Simulation summary

Formula & System & Theory & Remark & Result \\
\hline
N vacancy near the interface of Si$_3$N$_4$ on polar Al$_{0.25}$Ga$_{0.75}$N surfaces & a-Si$_3$N$_4$/Al$_{0.25}$Ga$_{0.75}$N(000-1) N-face, interface 2, 2.3 Å into the a-Si$_3$N$_4$, site bonded to 3 Si & hybrid DFT (HSE06) & one site in one model; the glass itself may hold the carrier; includes a wider rearrangement of the stack; the defect moves or rebonds away from this site; not converged with the cell's size; this method missed its lab check & (+3/-1) charge transition level above the VBM of Al$_{0.25}$Ga$_{0.75}$N 3.04 eV; trap level (+3/-1) below E$_C$ of Al$_{0.25}$Ga$_{0.75}$N 0.69 eV; (+3/-1) charge transition level above the a-Si$_3$N$_4$ VBM 2.45 eV; CTL (+3/-1) depth below the a-Si$_3$N$_4$ CBM 1.99 eV \\
transition state of the gas-phase reaction Si(CH3)2(N(CH3)2)2 + Si(OH)(NH2)3 → Si(CH3)2(N(CH3)2)(OSi(NH2)3) + HN(CH3)2 & singlet path; second reactant: a molecular model of a silanol on nitride; surface modeled: silicon nitride & ωB97X-D3(BJ) & - & imaginary frequency ν‡ (absolute value) 144 cm⁻¹; total Hirshfeld charge of the reactant 1 fragment 0.31 e \\